Computed values

formula; space group; case; method; result
trigonal Ir2AgCuAl12; P3m1, No. 156; at 10 GPa; r2SCAN; cell volume per atom 14.6 Å^3/atom
ZrTiSe4; P-4m2; -; PBE; "mass per unit volume 5.482 g/cm^3; average nearest-neighbor distance 2.642 Å; cell length a 4.562 Å; unit-cell edge length c 6.621 Å; avg. NN distance at the Se site (2 neighbors) 2.642 Å"
orthorhombic ordered Sn0.5Si0.5ZrO4; Cmm2, No. 35; -; PBEsol; "mass per unit volume 5.618 g/cm^3; average nearest-neighbor distance 1.918 Å; cell length a 6.563 Å; lattice parameter b 6.625 Å; unit-cell edge length c 6.217 Å; avg. NN distance at the Zr site (6 neighbors) 2.090 Å"
WZ indium phosphide; -; +4.5% uniaxial strain along [0001]; PBEsol; minimum optical phonon frequency ω_min at the Γ point (imaginary modes negative) 54.82 cm⁻¹
orthorhombic ordered In0.5Al0.5P; Ima2, No. 46; -; GFN1-xTB (tight binding); energy difference ΔE with respect to the P-4m2 ordered configuration 0.850 meV atom⁻¹
trigonal SnTiO4; P-3m1, No. 164; on the lattice of GeTiO4; HSE03; calculated min. direct gap 5.207 eV
Sn2SSe3; C2/m; -2% biaxial strain in the (100) plane; PBE+D3(BJ); cell volume per atom 24.3 Å^3/atom
rhombohedral Sc4Te3; R-3m, No. 166; -; PET-OMat-S (machine-learned potential); ΔEf -0.89 eV atom⁻¹
rock-salt tin selenide; Fm-3m, No. 225; -0.8% biaxial strain in the (001) plane; PBEsol; minimum optical phonon frequency ω_min at the Γ point (imaginary modes negative) 41.21 cm⁻¹
monoclinic VW2MoSi8; P2/m, No. 10; -; PBE; ΔEf -0.40 eV atom⁻¹
tetragonal LiAlPb2O6; P4/mmm, No. 123; -; SevenNet-0 (machine-learned potential); minimum optical phonon frequency ω_min at the Γ point (imaginary modes negative) -362.1 cm⁻¹
hcp lutetium; -; -; PBE; "DOS near EF (about ±0.2 eV) 1.716 states/eV per atom; ⟨vF⟩ 2.924 10⁵ m/s"